At the r2SCAN level, a (10-10)-oriented surface of hexagonal MoMgN$_2$ in P6$_3$/mmc shows a valence band maximum below the vacuum level of 3.4 eV.
According to r2SCAN+rVV10, a (010)-oriented surface of orthorhombic GaNaIBr in Cmcm has a valence band maximum below the vacuum level of 5.5 eV.
At the r2SCAN level, the (100) surface of ZnBe2O3 in Imm2 shows a valence band maximum below the vacuum level of 6.7 eV.
At the r2SCAN+rVV10 level, a (010)-oriented surface of orthorhombic Hg$_2$MgBaS$_4$ in I222 shows a valence band maximum below the vacuum level of 6.7 eV.
At the r2SCAN+rVV10 level, a (001)-oriented surface of tetragonal TlF in P4/nmm shows a valence band maximum below the vacuum level of 5.9 eV.
At the r2SCAN+rVV10 level, a (100)-oriented surface of orthorhombic BiSCl in Pnma shows a valence band maximum below the vacuum level of 7.2 eV.
At the r2SCAN+rVV10 level, a (001)-oriented surface of tetragonal CaRbSb in P4/nmm shows a valence band maximum below the vacuum level of 2.7 eV.
At the r2SCAN+rVV10 level, a (0001)-oriented surface of trigonal TiLiON in P-3m1 shows a valence band maximum below the vacuum level of 8.0 eV.
At the r2SCAN+rVV10 level, a (001)-oriented surface of tetragonal Y$_2$O$_2$Te in I4/mmm shows a valence band maximum below the vacuum level of 6.2 eV.
According to r2SCAN+rVV10, a (100)-oriented surface of orthorhombic Ra$_3$SiO in Pnma has a valence band maximum below the vacuum level of 1.9 eV.
At the r2SCAN+rVV10 level, a (001)-oriented surface of triclinic ZrSiS$_4$ in P-1 shows a valence band maximum below the vacuum level of 6.8 eV.
At the r2SCAN+rVV10 level, the (100) surface of Rb3YAs2 in Ibam shows a valence band maximum below the vacuum level of 1.9 eV.
At the r2SCAN+rVV10 level, a (100)-oriented surface of cubic Al$_2$K$_3$As$_3$ in F-43m shows a valence band maximum below the vacuum level of 3.0 eV.
At the r2SCAN+rVV10 level, a (10-10)-oriented surface of rhombohedral TlCl$_3$ in R-3c shows a valence band maximum below the vacuum level of 8.1 eV.
At the r2SCAN+D4 level, a (001)-oriented surface of tetragonal Bi$_2$YO$_4$Cl in P4/mmm shows a valence band maximum below the vacuum level of 6.9 eV.
According to r2SCAN, a (11-20)-oriented surface of rhombohedral Rh$_2$Al$_2$ZnO$_7$ in R3m has a valence band maximum below the vacuum level of 5.2 eV.
According to r2SCAN+D4, a (0001)-oriented surface of rhombohedral YBr$_3$ in R-3 has a valence band maximum below the vacuum level of 7.9 eV.
At the r2SCAN+rVV10 level, PbCdI₄(100) surface in C2/m, no. 12 shows a valence band maximum below the vacuum level of 6.3 eV.
According to r2SCAN+rVV10, a (100)-oriented surface of orthorhombic NaN$_3$ in Cmce has a valence band maximum below the vacuum level of 5.6 eV.
At the r2SCAN+rVV10 level, a (0001)-oriented surface of rhombohedral ScTlSe$_2$ in R-3m shows a valence band maximum below the vacuum level of 4.0 eV.
According to r2SCAN+rVV10, the (001) surface of HfNBr in Pmmn has a valence band maximum below the vacuum level of 6.4 eV.
According to r2SCAN+rVV10, a (001)-oriented surface of monoclinic Na$_2$Si$_4$O$_9$ in C2 has a valence band maximum below the vacuum level of 6.1 eV.
At the r2SCAN+rVV10 level, a (101)-oriented surface of tetragonal K$_2$CsBN$_2$ in I4/mmm shows a valence band maximum below the vacuum level of 1.2 eV.
According to r2SCAN, a (121)-oriented surface of orthorhombic AlYO$_3$ in Imma has a valence band maximum below the vacuum level of 6.8 eV.